m-zirconium oxide, fluorine-titanium pair (F(O)–Ti(Zr)), ground-state configuration in each charge state by hybrid DFT (HSE06) (remark: the supercell may bias an open shell's anisotropy; not checked against measurements) → change in formation energy at a hydrostatic volume change of -1.5% (charge 0) -60 meV, change in formation energy at a hydrostatic volume change of +1.5% (charge 0) 58 meV, change in formation energy at -2% biaxial strain in the (001) plane (charge 0) -86 meV, change in formation energy at +2% biaxial strain in the (001) plane (charge 0) 51 meV, change in formation energy at -1% strain under uniaxial stress along [100] (charge 0) -8 meV, change in formation energy at +1% strain under uniaxial stress along [100] (charge 0) 6 meV
HfO2 (Pca21), N on O's site next to N on O's site, in its lowest form at each charge by hybrid DFT (HSE06) (remark: the spin is unsure; not checked against measurements) → change in formation energy at a hydrostatic volume change of -1.5% (charge +2, Fermi level at the valence band top) 157 meV, change in formation energy at a hydrostatic volume change of +1.5% (charge +2, Fermi level at the valence band top) -164 meV, change in formation energy at -2% biaxial strain in the (001) plane (charge +2, Fermi level at the valence band top) 243 meV, change in formation energy at +2% biaxial strain in the (001) plane (charge +2, Fermi level at the valence band top) -219 meV, change in formation energy at -1% strain under uniaxial stress along [100] (charge +2, Fermi level at the valence band top) 28 meV, change in formation energy at +1% strain under uniaxial stress along [100] (charge +2, Fermi level at the valence band top) -27 meV
C (Fd-3m), Al on C's site next to Al on C's site, in its lowest form at each charge by hybrid DFT (HSE06) → change in formation energy at a hydrostatic volume change of -1.5% (charge +1, Fermi level at the valence band top) 707 meV, change in formation energy at a hydrostatic volume change of +1.5% (charge +1, Fermi level at the valence band top) -694 meV, change in formation energy at -2% biaxial strain in the (001) plane in the most favourable orientation (charge +1, Fermi level at the valence band top) 1680 meV, change in formation energy at +2% biaxial strain in the (001) plane in the most favourable orientation (charge +1, Fermi level at the valence band top) -1474 meV, change in formation energy at -1% strain under uniaxial stress along [110] in the most favourable orientation (charge +1, Fermi level at the valence band top) 325 meV, change in formation energy at +1% strain under uniaxial stress along [110] in the most favourable orientation (charge +1, Fermi level at the valence band top) -515 meV
ordered Hf₀.₅Zr₀.₅O₂ (#7), yttrium-vacancy pair (Y(Zr)–V(O)), alloy with ordered site occupancies, energetically preferred defect structure taken separately for each charge by hybrid DFT (HSE06) (remark: the supercell may bias an open shell's anisotropy; not checked against measurements) → change in formation energy at a hydrostatic volume change of -1.5% (charge +2, Fermi level at the valence band top) 107 meV, change in formation energy at a hydrostatic volume change of +1.5% (charge +2, Fermi level at the valence band top) -117 meV, change in formation energy at -2% biaxial strain in the (001) plane (charge +2, Fermi level at the valence band top) 79 meV, change in formation energy at +2% biaxial strain in the (001) plane (charge +2, Fermi level at the valence band top) -124 meV, change in formation energy at -1% strain under uniaxial stress along [100] (charge +2, Fermi level at the valence band top) -10 meV, change in formation energy at +1% strain under uniaxial stress along [100] (charge +2, Fermi level at the valence band top) 2 meV
indium(III) phosphide, manganese-for-indium substitution, ground-state configuration in each charge state by hybrid DFT (HSE06) → change in formation energy at a hydrostatic volume change of -1.5% (charge 0) -48 meV, change in formation energy at a hydrostatic volume change of +1.5% (charge 0) 43 meV, change in formation energy at -2% biaxial strain in the (001) plane in the most favourable orientation (charge 0) -136 meV, change in formation energy at +2% biaxial strain in the (001) plane in the most favourable orientation (charge 0) -48 meV, change in formation energy at -1% strain under uniaxial stress along [110] in the most favourable orientation (charge 0) -61 meV, change in formation energy at +1% strain under uniaxial stress along [110] in the most favourable orientation (charge 0) -10 meV